{"formula": "S diffusion along the Σ11 (113)[1-10] symmetric tilt grain boundary in fcc Au", "xc": "RPBE", "remark": "the same calculation in r2SCAN missed its lab check", "segregation energy from its most stable site in bulk Au (negative if bound) [eV]": -0.31}